Simulation summary

We ran DFT (LDA) on W3Ti (#25) (using the W3Mo cell parameters) (remark: doubtful) and found that its average DOS within approximately ±0.2 eV of the Fermi level is 0.901 states/eV per atom.
We ran DFT-HSE06 on Ga4BAs3Sb2 (#160) (using the Al4BAs3Sb2 cell parameters) and found that its theoretical energy gap is 0.00 eV.
When Th4N4BrCl3 (I4mm) is calculated with vdW-DF-cx, the theoretical Eg^dir is 2.579 eV.
We ran BLYP on Co2NbSi2 (Fmmm) and found that its average DOS within approximately ±0.4 eV of the Fermi level is 0.682 states/eV per atom.
We ran DFT-HSE06 on ordered Sn0.375Ge0.25Si0.375 (#156) and found that its volume is 25.9 Å^3/atom.
We ran DFT-HSE06 on MgHg3Te4 (P-43m) and found that its theoretical energy gap is 0.70 eV.
When Cs2AlH5 (#123) is calculated with G0W0+BSE, the binding energy of the lowest Q = 0 exciton is 0.896 eV, the lowest dipole-allowed exciton energy is 4.284 eV and the n_BSE(589 nm) is 1.815.
We ran DFT-PBEsol on Ru4NiPd3Si4 (#121) and found that its formation enthalpy is -0.35 eV per atom.
When NbFe2In (#225) is calculated with DFT-PBEsol, the bulk modulus B is 213 GPa.
When SrLaN4 (#5) is calculated with DFT-r2SCAN, the electrical resistivity at 300 K is 22.0 micro-ohm cm.
We ran DFT-HSE06 on LuAuO2 (#194) and found that its conduction-band effective mass is 0.44 m_e.
When CaCu2Zn2 (#139) is calculated with DFT-PBEsol, the average DOS within approximately ±0.2 eV of the Fermi level is 0.441 states/eV per atom.
When Ta2NbGa2 (#127) (using the Ta2NbSi2 cell parameters) is calculated with MS-PBEl, the average DOS within approximately ±0.2 eV of the Fermi level is 0.342 states/eV per atom.
We ran DFT-HSE06 on BeMgGeTe4 (#82) and found that its formation enthalpy is -0.43 eV per atom.
When NaMgHgSb (#216) is calculated with PET-OMAD-S (machine-learned potential), the modulus of rigidity (Hill average) is 15.29 GPa, the VRH-averaged elastic modulus E is 40.38 GPa, the stiffness matrix element C11 is 62.19 GPa, the stiffness matrix element C12 is 25.11 GPa, the stiffness matrix element C44 is 13.44 GPa and the Voigt-Reuss-Hill Poisson ratio ν_VRH is 0.320.
When LaZnSi (Pmmm) is calculated with DFT-PBEsol, the electrical resistivity at 300 K is 63.2 micro-ohm cm.